First-principles data

Formula; Space group; System; Method; Result
C49 HfSi2; Cmcm; start: r²SCAN; G₀W₀@r2SCAN; "hot-electron lifetime at 2 eV (G0W0) 15.3 fs; electron IMFP at 2 eV (G0W0) 8.3 nm; G0W0 quasiparticle lifetime of holes 2 eV below the Fermi level 18.7 fs; hot-hole inelastic mean free path λ_h at 2 eV from one-shot GW 10.7 nm; electron IMFP at 5 eV (G0W0) 1.6 nm"
AuCd2Zn; Fm-3m; -; G₀W₀@r2SCAN; "hot-electron lifetime at 2 eV (G0W0) 14.2 fs; electron IMFP at 2 eV (G0W0) 19.9 nm; electron IMFP at 5 eV (G0W0) 4.5 nm; G0W0 quasiparticle lifetime of holes 2 eV below the Fermi level 14.3 fs; hot-hole inelastic mean free path λ_h at 2 eV from one-shot GW 18.7 nm"
Au2Zn3; P-3m1; -; G₀W₀@r2SCAN; "hot-electron lifetime at 2 eV (G0W0) 14.6 fs; electron IMFP at 2 eV (G0W0) 16.8 nm; electron IMFP at 5 eV (G0W0) 3.9 nm; G0W0 quasiparticle lifetime of holes 2 eV below the Fermi level 9.8 fs; hot-hole inelastic mean free path λ_h at 2 eV from one-shot GW 9.3 nm"
Cu3Al; I4/mmm; -; G₀W₀@r2SCAN; "hot-electron lifetime at 2 eV (G0W0) 19.1 fs; electron IMFP at 2 eV (G0W0) 18.9 nm; electron IMFP at 5 eV (G0W0) 4.3 nm; G0W0 quasiparticle lifetime of holes 2 eV below the Fermi level 22.1 fs; hot-hole inelastic mean free path λ_h at 2 eV from one-shot GW 5.1 nm"
CuIn; P6/mmm; -; G₀W₀@r2SCAN; "hot-electron lifetime at 2 eV (G0W0) 14.6 fs; electron IMFP at 2 eV (G0W0) 14.6 nm; electron IMFP at 5 eV (G0W0) 3.5 nm; G0W0 quasiparticle lifetime of holes 2 eV below the Fermi level 13.5 fs; hot-hole inelastic mean free path λ_h at 2 eV from one-shot GW 8.5 nm"
TiTaCS2; Pnma; start: r²SCAN; G₀W₀@r2SCAN; "hot-electron lifetime at 2 eV (G0W0) 6.1 fs; electron IMFP at 2 eV (G0W0) 1.5 nm; G0W0 quasiparticle lifetime of holes 2 eV below the Fermi level 9.3 fs; hot-hole inelastic mean free path λ_h at 2 eV from one-shot GW 2.9 nm; electron IMFP at 5 eV (G0W0) 0.4 nm"
Cu3In; I4/mmm; start: r²SCAN; G₀W₀@r2SCAN; "hot-electron lifetime at 2 eV (G0W0) 21.0 fs; electron IMFP at 2 eV (G0W0) 23.2 nm; G0W0 quasiparticle lifetime of holes 2 eV below the Fermi level 25.2 fs; hot-hole inelastic mean free path λ_h at 2 eV from one-shot GW 7.5 nm; electron IMFP at 5 eV (G0W0) 5.3 nm"
Au4Cd3Zn; P4/mmm; start: r²SCAN; G₀W₀@r2SCAN; "hot-electron lifetime at 2 eV (G0W0) 19.6 fs; electron IMFP at 2 eV (G0W0) 27.9 nm; G0W0 quasiparticle lifetime of holes 2 eV below the Fermi level 16.5 fs; hot-hole inelastic mean free path λ_h at 2 eV from one-shot GW 19.5 nm; electron IMFP at 5 eV (G0W0) 5.0 nm"
Ni3Zn2Ga; P-3m1; -; G₀W₀@r2SCAN; "hot-electron lifetime at 2 eV (G0W0) 6.3 fs; electron IMFP at 2 eV (G0W0) 8.2 nm; electron IMFP at 5 eV (G0W0) 2.8 nm; G0W0 quasiparticle lifetime of holes 2 eV below the Fermi level 2.9 fs; hot-hole inelastic mean free path λ_h at 2 eV from one-shot GW 0.3 nm"
MgScTe2; Pmma; start: r²SCAN; G₀W₀@r2SCAN; "hot-electron lifetime at 2 eV (G0W0) 1.5 fs; electron IMFP at 2 eV (G0W0) 0.5 nm; G0W0 quasiparticle lifetime of holes 2 eV below the Fermi level 11.7 fs; hot-hole inelastic mean free path λ_h at 2 eV from one-shot GW 4.3 nm; electron IMFP at 5 eV (G0W0) 0.6 nm"
A15 W3Si; -; -; G₀W₀@r2SCAN; "hot-electron lifetime at 2 eV (G0W0) 13.8 fs; electron IMFP at 2 eV (G0W0) 5.6 nm; electron IMFP at 5 eV (G0W0) 1.2 nm; G0W0 quasiparticle lifetime of holes 2 eV below the Fermi level 17.7 fs; hot-hole inelastic mean free path λ_h at 2 eV from one-shot GW 5.5 nm"
SrHgZn4; P-6m2; -; G₀W₀@r2SCAN; "hot-electron lifetime at 2 eV (G0W0) 9.4 fs; electron IMFP at 2 eV (G0W0) 6.8 nm; electron IMFP at 5 eV (G0W0) 1.8 nm; G0W0 quasiparticle lifetime of holes 2 eV below the Fermi level 5.2 fs; hot-hole inelastic mean free path λ_h at 2 eV from one-shot GW 4.9 nm"
ordered Mg0.25Zn0.75; Pm-3m; -; G₀W₀@r2SCAN; "hot-electron lifetime at 2 eV (G0W0) 11.5 fs; electron IMFP at 2 eV (G0W0) 16.3 nm; electron IMFP at 5 eV (G0W0) 4.4 nm; G0W0 quasiparticle lifetime of holes 2 eV below the Fermi level 9.6 fs; hot-hole inelastic mean free path λ_h at 2 eV from one-shot GW 12.9 nm"
Cu5Te4; Amm2; start: r²SCAN; G₀W₀@r2SCAN; "hot-electron lifetime at 2 eV (G0W0) 16.3 fs; electron IMFP at 2 eV (G0W0) 10.2 nm; G0W0 quasiparticle lifetime of holes 2 eV below the Fermi level 4.3 fs; hot-hole inelastic mean free path λ_h at 2 eV from one-shot GW 0.7 nm; electron IMFP at 5 eV (G0W0) 1.3 nm"
Ag3Zn5Al3; P3m1; start: r²SCAN; G₀W₀@r2SCAN; "hot-electron lifetime at 2 eV (G0W0) 17.9 fs; electron IMFP at 2 eV (G0W0) 15.8 nm; G0W0 quasiparticle lifetime of holes 2 eV below the Fermi level 11.3 fs; hot-hole inelastic mean free path λ_h at 2 eV from one-shot GW 11.3 nm; electron IMFP at 5 eV (G0W0) 4.4 nm"
Ag3Au3In; Cm; start: r²SCAN; G₀W₀@r2SCAN; "hot-electron lifetime at 2 eV (G0W0) 16.2 fs; electron IMFP at 2 eV (G0W0) 16.6 nm; G0W0 quasiparticle lifetime of holes 2 eV below the Fermi level 16.3 fs; hot-hole inelastic mean free path λ_h at 2 eV from one-shot GW 13.2 nm; electron IMFP at 5 eV (G0W0) 4.2 nm"
Pt2Au4Ga; Cmmm; -; G₀W₀@r2SCAN; "hot-electron lifetime at 2 eV (G0W0) 15.6 fs; electron IMFP at 2 eV (G0W0) 12.4 nm; electron IMFP at 5 eV (G0W0) 2.9 nm; G0W0 quasiparticle lifetime of holes 2 eV below the Fermi level 9.3 fs; hot-hole inelastic mean free path λ_h at 2 eV from one-shot GW 1.8 nm"
HgBS; P-3m1; start: r²SCAN; G₀W₀@r2SCAN; "hot-electron lifetime at 2 eV (G0W0) 29.0 fs; electron IMFP at 2 eV (G0W0) 21.2 nm; G0W0 quasiparticle lifetime of holes 2 eV below the Fermi level 11.2 fs; hot-hole inelastic mean free path λ_h at 2 eV from one-shot GW 10.8 nm; electron IMFP at 5 eV (G0W0) 4.5 nm"
LuTe; P-6m2; -; G₀W₀@r2SCAN; "hot-electron lifetime at 2 eV (G0W0) 6.5 fs; electron IMFP at 2 eV (G0W0) 3.3 nm; electron IMFP at 5 eV (G0W0) 0.8 nm; G0W0 quasiparticle lifetime of holes 2 eV below the Fermi level 14.2 fs; hot-hole inelastic mean free path λ_h at 2 eV from one-shot GW 4.1 nm"
ScRh4Zn3; R-3m; -; G₀W₀@r2SCAN; "hot-electron lifetime at 2 eV (G0W0) 8.6 fs; electron IMFP at 2 eV (G0W0) 4.2 nm; electron IMFP at 5 eV (G0W0) 1.8 nm; G0W0 quasiparticle lifetime of holes 2 eV below the Fermi level 3.2 fs; hot-hole inelastic mean free path λ_h at 2 eV from one-shot GW 0.6 nm"
LiCu2Ge; Fm-3m; -; G₀W₀@r2SCAN; "hot-electron lifetime at 2 eV (G0W0) 22.5 fs; electron IMFP at 2 eV (G0W0) 16.6 nm; electron IMFP at 5 eV (G0W0) 3.8 nm; G0W0 quasiparticle lifetime of holes 2 eV below the Fermi level 10.7 fs; hot-hole inelastic mean free path λ_h at 2 eV from one-shot GW 5.0 nm"
Fe3Pd; Fm-3m; start: r²SCAN; G₀W₀@r2SCAN; "hot-electron lifetime at 2 eV (G0W0) 2.8 fs; electron IMFP at 2 eV (G0W0) 0.7 nm; G0W0 quasiparticle lifetime of holes 2 eV below the Fermi level 8.1 fs; hot-hole inelastic mean free path λ_h at 2 eV from one-shot GW 2.0 nm; electron IMFP at 5 eV (G0W0) 0.9 nm; ratio of majority-spin to minority-spin electron inelastic mean free paths at 2 eV (G0W0) 46.2"
Cu4BeZn3; P4/mmm; -; G₀W₀@r2SCAN; "hot-electron lifetime at 2 eV (G0W0) 18.2 fs; electron IMFP at 2 eV (G0W0) 18.8 nm; electron IMFP at 5 eV (G0W0) 4.0 nm; G0W0 quasiparticle lifetime of holes 2 eV below the Fermi level 15.1 fs; hot-hole inelastic mean free path λ_h at 2 eV from one-shot GW 9.5 nm"
BiSb2Te; R3m; -; G₀W₀@r2SCAN; "hot-electron lifetime at 2 eV (G0W0) 6.8 fs; electron IMFP at 2 eV (G0W0) 8.5 nm; electron IMFP at 5 eV (G0W0) 2.4 nm; G0W0 quasiparticle lifetime of holes 2 eV below the Fermi level 8.8 fs; hot-hole inelastic mean free path λ_h at 2 eV from one-shot GW 10.6 nm"